| Compound | Space group | System | Method | Remark | Electron band mass [m0] |
|---|---|---|---|---|---|
| Mg6STe5 | P3m1 | - | PBEsol | - | 0.24 |
| CsIrS2 | P63/mmc | - | r2SCAN | - | 0.42 |
| GaInSSe | Pmn2_1 | -1% equibiaxial strain in (001) | LDA | doubtful: it relaxed to a cell whose proportions differ from the given one's by over 8% | 0.19 |
| C7H5NS5 | P-1 | ε_[100] = -1%, uniaxial | r2SCAN+D3(BJ) | - | 1.67 |
| Al2LaO6Y | P4/mmm | - | vdW-DF-cx | - | 0.49 |
| Ag3KS2Se2Zr | Cmm2 | +3% equibiaxial strain in (001) | r2SCAN | - | 0.32 |
| OSn | I4/m | +1.2% equibiaxial strain in (100) | r2SCAN+rVV10 | - | 0.67 |
| C28H24N2O4S4 | P-1 | - | AK13 | - | 3.33 |